Simulation summary

According to DFT-r2SCAN, Cr2Ni5Rh in Immm has an occupation n_3d per Cr atom of 5.1, a chromium 3d band centre (filled states only, Fermi level at zero) of -2.22 eV, an occupation n_3d per Ni atom of 8.8, a nickel 3d band centre (filled states only, Fermi level at zero) of -2.15 eV, an occupation n_4d per Rh atom of 8.3 and a rhodium 4d band centre (filled states only, Fermi level at zero) of -3.34 eV. According to DFT-r2SCAN, Rb3TlBe2F8 in P-3m1 has an occupation n_2p per F atom of 5.7 and a barycentre of the filled part of the F 2p band referenced to the valence band edge E_v of -2.24 eV. According to DFT-r2SCAN, Na2BeSiS4 in No. 82 has an occupation n_3p per Si atom of 2.2, an occupation n_3p per S atom of 4.8 and a barycentre of the filled part of the S 3p band referenced to the valence band edge E_v of -1.81 eV. According to r²SCAN+rVV10, Ba6As2IBr3 in No. 12 has an occupation n_5p per Ba atom of 5.9, a barium 5p band centre (filled states only, Fermi level at zero) of -14.78 eV, an occupation n_4s per As atom of 1.8, an arsenic 4s band centre (filled states only, Fermi level at zero) of -10.03 eV, an occupation n_4p per As atom of 5.0 and an arsenic 4p band centre (filled states only, Fermi level at zero) of -2.13 eV. According to DFT-r2SCAN, Ti2PtAs2 in No. 194 has an occupation n_4p per As atom of 3.8 and an arsenic 4p band centre (filled states only, Fermi level at zero) of -4.52 eV. According to r²SCAN+U, Mg3Mn4O7 in No. 71 has an occupation n_3d per Mn atom of 5.2, a barycentre of the filled part of the Mn 3d band referenced to the valence band edge E_v of -2.57 eV, an occupation n_2p per O atom of 5.4 and a barycentre of the filled part of the O 2p band referenced to the valence band edge E_v of -3.92 eV. According to DFT-r2SCAN, BaGe4O9 in P321 has an occupation n_5p per Ba atom of 5.9, a barycentre of the filled part of the Ba 5p band referenced to the valence band edge E_v of -10.01 eV, an occupation n_4s per Ge atom of 0.6, a barycentre of the filled part of the Ge 4s band referenced to the valence band edge E_v of -7.19 eV, an occupation n_4p per Ge atom of 1.0 and a barycentre of the filled part of the Ge 4p band referenced to the valence band edge E_v of -4.02 eV. According to DFT-r2SCAN, CrPd2Cu2 in No. 12 has an occupation n_3d per Cr atom of 4.9, a chromium 3d band centre (filled states only, Fermi level at zero) of -1.84 eV, an occupation n_4d per Pd atom of 9.4, a palladium 4d band centre (filled states only, Fermi level at zero) of -3.11 eV, an occupation n_3d per Cu atom of 9.8 and a copper 3d band centre (filled states only, Fermi level at zero) of -2.61 eV.